DFT results

The initial uptake of tetrakis(dimethylamido)hafnium after the inhibitor (dimethylamino)trimethylsilane (100 Pa; a layer with a one-molecule gap in each cell wherever it stays) on bare W(110) vs. a-HfO2 (6.7 OH/nm²) (precursor pressure at the surface 10 Pa) was studied in transition-state theory on optB88-vdW//r2SCAN+rVV10 (no better than guessing on published processes) (remark: r2SCAN+rVV10 missed its lab check on sticking probabilities; first steps on ideal surfaces, not a film's selectivity; one patch of a glass that a learned potential made; this approach missed its lab check on selectivity; uptake on HfO2 is rough; uptake on W(110) may be too high), where its log10 of the uptake rate ratio of W(110) to HfO2 at 150 °C equals 0.0 and its log10 of the uptake rate ratio of W(110) to HfO2 at 250 °C equals 0.1.